Calculated properties

[r2SCAN+rVV10] monoclinic sodium hexathiohypodiphosphate (Na4P2S6) (space group C2/m, monoclinic): ΔE_rxn for S(s) loss = 1.11 eV per S atom, weight loss as sulfur in the first decomposition step = 38.4 %
[PBE] orthorhombic Bi2 Cs2 In1 Li1 (space group Ibam, orthorhombic): D_calc = 5.49 g/cm3, cohesion energy = 2.17 eV per atom
[r2SCAN+U] orthorhombic Mo1 O3 Sm1 (space group Pnma, orthorhombic) (remark: 4f moments left out): magnetic moment = 0.00 μ_B/atom
[r2SCAN] Li2AuSb (space group F-43m): D_calc = 7.85 g/cm3, ΔE vs. competing phases = 6 meV/atom, cohesion energy = 2.86 eV per atom, DOS at EF = 0.05 per eV per atom